Computed values

Task: estimate the rev-vdW-DF2//r2SCAN+rVV10 result for the reaction O(surface) + 1/2 S2(g) → S(surface) + 1/2 O2(g) on rearranged form of bare monoclinic HfO2(001), after replacing 11.4 O per nm² by S (surface area of 1.05 nm² per cell) (remark: not checked against measurements; a rebuilt layer, which a real surface needn't reach).
Answer: average reaction energy from zero to this coverage 2.03 eV

Q: What does r2SCAN+rVV10 give for the reaction 1/2 I2(g) → I(surface) on Al(111) slab, initially bare, with I surface coverage of 7.3 atoms per square nanometre (surface area of 0.83 nm² per cell) (remark: this method missed its lab check; a rebuilt layer, which a real surface needn't reach)?
A: The average reaction energy from zero to this coverage is -1.39 eV and the coverage-averaged reaction energy, 4.8 nm⁻² → this coverage is -1.26 eV.

Task: estimate the RPBE//r2SCAN+rVV10 result for the reaction Cl(surface) + HF(g) → F(surface) + HCl(g) on Si(100)-(2×1), with one Cl on each dimer atom, after replacing 6.8 Cl per nm² by F (1.18 nm² cell) (remark: r2SCAN+rVV10 missed its lab check on metals).
Answer: average reaction energy from zero to this coverage -0.23 eV and coverage-averaged reaction energy, 5.1 nm⁻² → this coverage -0.18 eV

Task: estimate the HSE06//r2SCAN+rVV10 result for the reaction NH2(surface) + 1/2 Br2(g) → Br(surface) + 1/2 N2(g) + H2(g) on β-Si3N4(0001) carrying NH2 at 6.0 per nm² and NH at 6.0 per nm², with 2.0 NH2 per nm² converted to Br (surface area of 1.50 nm² per cell) (remark: not checked against measurements).
Answer: average reaction energy from zero to this coverage 0.18 eV

Q: What does rev-vdW-DF2//r2SCAN+rVV10 give for the reaction 1/2 O2(g) → O(surface) on 1L MoS2, adsorbed oxygen at an areal density of 8.6 atoms/nm² (surface area of 1.40 nm² per cell) (remark: not checked against measurements; a rebuilt layer, which a real surface needn't reach)?
A: The average reaction energy from zero to this coverage is -1.18 eV and the coverage-averaged reaction energy, 5.7 nm⁻² → this coverage is -1.43 eV.

Task: estimate the rev-vdW-DF2//r2SCAN+rVV10 result for the reaction O(surface) + 2 HCl(g) → 2 Cl(surface) + H2O(g) on pristine rutile TiO2(110) after substitution of 2 Cl for each of 2.6 O/nm² (surface area of 1.15 nm² per cell) (remark: not checked against measurements; a rebuilt layer, which a real surface needn't reach; sensitive to the slab's thickness).
Answer: average reaction energy from zero to this coverage -0.95 eV and coverage-averaged reaction energy, 1.7 nm⁻² → this coverage -0.64 eV

Q: What does HSE06//r2SCAN+rVV10 give for the reaction OH(surface) + 1/2 Cl2(g) → Cl(surface) + 1/2 O2(g) + 1/2 H2(g) on Cl-substituted, OH-terminated amorphous Al2O3 (rearranged, 0.9 OH nm⁻² replaced) (surface area of 1.11 nm² per cell) (remark: not checked against measurements; one patch of a glass that a learned potential made)?
A: The average reaction energy from zero to this coverage is 1.25 eV.

Q: What does RPBE//r2SCAN+rVV10 give for the reaction HCl(g) → Cl(surface) + 1/2 H2(g) on clean AlN(10-10) surface after uptake of 4.3 Cl atoms/nm² (surface area of 0.93 nm² per cell) (remark: not checked against measurements; a rebuilt layer, which a real surface needn't reach)?
A: The average reaction energy from zero to this coverage is -0.71 eV.